| Compound | Space group | System | Theory | Remark | Result |
|---|---|---|---|---|---|
| ordered Ga0.125Al0.875N | No. 8 | Co in an interstitial position, alloy with ordered site occupancies | r²SCAN with HSE06 band edges | a lower state may be missing; such peaks were too low in GaN | PL band maximum ħω_max for radiative capture of a VBM hole in charge state 0 2.64 eV |
| ordered Hf0.5Zr0.5O2 | No. 65 | substitutional Ti impurity at the Zr site | r²SCAN with HSE06 band edges | such peaks were too low in GaN; this method missed its lab check on levels | PL band maximum ħω_max for radiative capture of a VBM hole in charge state -1 2.89 eV |
| InAl7N8 | Cm | Co on In's site, an ordered alloy | r²SCAN with HSE06 band edges | such peaks were too low in GaN; this method missed its lab check on levels | PL band maximum ħω_max for radiative capture of a VBM hole in charge state -1 1.94 eV |
| ordered Sc0.125Al0.875N | No. 8 | substitutional C impurity at the Sc site, alloy with ordered site occupancies | r²SCAN with HSE06 band edges | a charge may not be stable; such peaks were too low in GaN; this method missed its lab check on levels | PL band maximum ħω_max for radiative capture of a VBM hole in charge state 0 2.95 eV |
| 2H-tungsten disulphide | No. 194 | substitutional Cl impurity at the S site | r²SCAN+rVV10 with HSE06 band edges | such peaks were too low in GaN; this method missed its lab check on levels | PL band maximum ħω_max for radiative capture of a VBM hole in charge state 0 0.81 eV |
| 2H-MoS2 | P63/mmc | interstitial N | r²SCAN+rVV10 with HSE06 band edges | a lower state may be missing; such peaks were too low in GaN | PL band maximum ħω_max for radiative capture of a CBM electron in charge state 0 0.70 eV |
| beta-carborundum | - | substitutional Ag impurity at the Si site | r²SCAN with HSE06 band edges | such peaks were too low in GaN | PL band maximum ħω_max for radiative capture of a VBM hole in charge state -1 1.55 eV |
| C-type yttrium(III) oxide | - | substitutional B impurity at the O site | r²SCAN with HSE06 band edges | an unsure finite-size correction; a charge may not be stable; such peaks were too low in GaN | PL band maximum ħω_max for radiative capture of a CBM electron in charge state +4 1.56 eV |
| YAG (yttrium aluminum garnet) | No. 230 | W in an interstitial position | r²SCAN with HSE06 band edges | a lower state may be missing; an unsure finite-size correction; such peaks were too low in GaN | PL band maximum ħω_max for radiative capture of a VBM hole in charge state +3 2.17 eV |
| HfO2 (hafnium dioxide) | No. 29 | substitutional C impurity at the Hf site | r²SCAN with HSE06 band edges | a charge may not be stable; such peaks were too low in GaN | PL band maximum ħω_max for radiative capture of a VBM hole in charge state -3 3.38 eV |
| ZnInGaO4 | R3m | Pb on Zn's site | r²SCAN with HSE06 band edges | such peaks were too low in GaN | PL band maximum ħω_max for radiative capture of a VBM hole in charge state +1 1.07 eV |
| m-zirconium oxide | - | substitutional P impurity at the Zr site | r²SCAN with HSE06 band edges | such peaks were too low in GaN; this method missed its lab check on levels | PL band maximum ħω_max for radiative capture of a VBM hole in charge state -1 1.62 eV |